crystal  symmetry  functional  result
MoPd8Pt2  P-1  r²SCAN  electronic DOS at the Fermi energy 0.83 per eV per atom
AgMnO3  P-1, No. 2  r²SCAN+U  avg. Bader charge (Ag) 1.01 e; avg. Bader charge (Mn) 2.00 e; avg. Bader charge (O) -1.00 e